Simulation summary

Formula  System  Method  Remark  E_mig (within the (0 0 1) plane) [eV]
MoS2  migration of the N_S–V_S pair, bulk 2H, q = +1  r2SCAN  In r2SCAN, at the highest saddle, a mostly empty level lies below the host's valence edge, so the defect may not quite hold this charge there; this method missed its lab check  3.34